DFT results

Task: estimate the r2SCAN meta-GGA result for the (101) surface of Ca4PdAg (P4/mcc) (9.5 Å film).
Answer: calculated electronic band gap 0.00 eV